Computed values

rev-vdW-DF2//r2SCAN+rVV10 gives the reaction O-WF5* + AcOH → O-WF4(OAc)* + HF (co-reactant's ligand exchange; following O-H* + WF6 → O-WF5* + HF; the grafted W is bonded to one O of the surface) on α-cristobalite SiO2(101) with a single-silanol density of 4.9 nm⁻² (in-plane supercell area of 1.63 nm²) (remark: r2SCAN+rVV10 missed its lab check on barriers; a lower path may exist) an E(TS) − E(adsorbed reactants) of 1.08 eV, a saddle-point energy relative to the reactant asymptote of 0.18 eV, a back-reaction barrier from the surface-bound products of 0.47 eV and an overall barrier Eb (biggest climb from any state to a downstream state, up to and including desorption) of 1.10 eV.